CdZnS2 (R3m, #160), -1.6% strain applied along the [0001] axis by DFT-r2SCAN => hole mass (harmonic mean over directions) 0.397 m_e, energy relative to the unstrained cell 1.919 meV/atom, uniaxial stress, positive in tension -1.560 GPa
GaAl2B2As5 (Imm2), -3% uniaxial strain along [100] by mBJ => hole mass (harmonic mean over directions) 0.297 m_e
AlB3N4 (Pm, #6), +1% strain applied along the [100] axis by rev-vdW-DF2 => hole mass (harmonic mean over directions) 0.952 m_e, energy relative to the unstrained cell 0.864 meV/atom, uniaxial stress, positive in tension 3.853 GPa
ScInGaN3 (P3m1, #156) by revPBE (remark: doubtful) => hole mass (harmonic mean over directions) 0.687 m_e
WS3 (P4/ncc) by DFT-PBE => hole mass (harmonic mean over directions) 0.991 m_e
ZnSn5O6 (P4mm, #99) by r2SCAN+D3(BJ) => hole mass (harmonic mean over directions) 1.192 m_e
Pb2CaMoO6 (Fm-3m, #225) by DFT-PBE (remark: doubtful) => hole mass (harmonic mean over directions) 2.007 m_e
Zn4SSe2Te (Pmm2, #25), -2% strain applied along the [100] axis by GLLB-SC (remark: doubtful) => hole mass (harmonic mean over directions) 0.300 m_e
Pb4SSe3 (Pmm2, #25) by SCAN (remark: doubtful) => hole mass (harmonic mean over directions) 0.134 m_e
W3MoSe8 (Pmm2, #25), pressurized to 1.5 GPa by GFN1-xTB (tight binding) => hole mass (harmonic mean over directions) 0.680 m_e
GeSb2STe3, two-dimensional structure, uniaxial ΔL/L0 = -1.5% along the in-plane direction orthogonal to a shortest lattice vector by DFT-PBEsol (remark: doubtful: the k-points may have missed a band edge, or a crossing of bands) => hole mass (harmonic mean over directions) 0.159 m_e
YScAlN3 (C2/m, #12) by DFT-PBEsol => hole mass (harmonic mean over directions) 0.392 m_e, energy relative to the Imm2 order -2.014 meV/atom
BaSrHfZrO6 (Pmmm), -0.5% uniaxial strain along [001] by DFT (LDA) (remark: doubtful) => hole mass (harmonic mean over directions) 1.189 m_e
TaVO5 (P21/m), +1% uniaxial strain along [100], other dimensions held by DFT-PBE => hole mass (harmonic mean over directions) 2.485 m_e
Pb2SnTiO6 (P4mm) by DFT-PBEsol => hole mass (harmonic mean over directions) 0.577 m_e, shear modulus (Hill average) 52.53 GPa, Young's modulus (Hill average) 137.7 GPa, energy relative to the Pmm2 structure -8.80 meV/atom
orthorhombic Ca2Si (Pnma), -3% uniaxial strain along [010] by PW91 => hole mass (harmonic mean over directions) 0.476 m_e
ZrSi5N8 (I-4, #82) by DFT (LDA) (remark: doubtful) => hole mass (harmonic mean over directions) 1.564 m_e
scandium sesquiselenide (Pnma, #62), +2% (100) biaxial strain by revTPSS => hole mass (harmonic mean over directions) 0.479 m_e
La3TaO7 (C2221, #20) by r2SCAN+rVV10 => hole mass (harmonic mean over directions) 1.978 m_e
PbSnTi2O6 (P4/mmm, #123), at the lattice parameters of PbSnZr2O6 by DFT-PBEsol (remark: doubtful) => hole mass (harmonic mean over directions) 0.481 m_e
HfSn3O8 (C2/m, #12), +1.6% (001) biaxial strain by DFT-PBEsol => hole mass (harmonic mean over directions) 1.601 m_e, energy relative to the unstrained cell 4.877 meV/atom, mean in-plane stress, positive in tension 4.078 GPa
HfGe4SiN8 (C2/m, #12) by DFT-PBE => hole mass (harmonic mean over directions) 0.404 m_e
BaCaZr2O6 (I-42m, #121) by DFT-r2SCAN (remark: doubtful) => hole mass (harmonic mean over directions) 1.375 m_e
BaTiO3 (I4/m) by DFT-PBE (remark: doubtful) => hole mass (harmonic mean over directions) 2.526 m_e
ScAu2FeO4 (C2/m) by DFT-r2SCAN (remark: doubtful) => hole mass (harmonic mean over directions) 0.658 m_e
RuFe3C4 (R3) by AM05 (remark: doubtful: the gap is so narrow that the bands may be inverted) => hole mass (harmonic mean over directions) 1.529 m_e
cubic lanthanum aluminium oxide, under uniaxial strain of +3% in the [110] direction, other dimensions fixed by WC => hole mass (harmonic mean over directions) 0.914 m_e
CdSnO3 (R32), +1.5% biaxial strain in the (0001) plane by DFT-PBEsol (remark: doubtful) => hole mass (harmonic mean over directions) 1.821 m_e
SrMg2P2 (P-3m1, #164) by SCAN => hole mass (harmonic mean over directions) 0.382 m_e
Hf3SSe5 (R3, #146), +0.5% (0001) biaxial strain by r2SCAN+D3(BJ) (remark: doubtful) => hole mass (harmonic mean over directions) 0.606 m_e
HfTi3O8 (Pm, #6) by DFT-PBEsol (remark: doubtful) => hole mass (harmonic mean over directions) 4.870 m_e
SnSi3O8 (P-4m2) by DFT-r2SCAN (remark: doubtful) => hole mass (harmonic mean over directions) 2.341 m_e